Calculated properties

rhombohedral lanthanum aluminum oxide
functional: the RPA on two polymorphs
RPA correction to the energy relative to the starting structure: 0.0 meV/atom
RPA relative energy (starting structure as zero): 0.0 meV/atom

La1 Mo1 N3 in C2/c
functional: the RPA on two polymorphs
RPA correction to the energy relative to the starting structure: 0.0 meV/atom
RPA relative energy (starting structure as zero): 0.0 meV/atom